DFT results

## bare Cu(111), surface Cu atom (bonded to 9 Cu, and to 2 Si of the adsorbate; 0.1 Å above the adsorbate-free surface's top heavy atom) beside intact adsorbed Si2H6, coverage 1.14 per nm²
r2SCAN+rVV10 results
remark: partly dissociated, with a bond stretched by over 18%; at best metastable, as a reacted form is lower
shortest bond length Cu-Cu: 2.51 Å
longest bond length Cu-Cu: 2.61 Å
shortest bond length Cu-Si (to the adsorbate): 2.30 Å
longest bond length Cu-Si (to the adsorbate): 2.34 Å